First-principles data

GGA-PBEsol gives WS3 in Imma, No. 74 (+2% (010) biaxial strain, out-of-plane dimension fixed) a mean distance to the nearest neighbour of 2.308 Å, a shortest distance from W to its first shell of neighbours of 2.330 Å and a longest distance from W to its first shell of neighbours of 2.387 Å. GGA-PBEsol predicts that CaBrCl in P2/m (-2.4% biaxial strain in the (001) plane) has an electron effective mass of 0.69 m_e.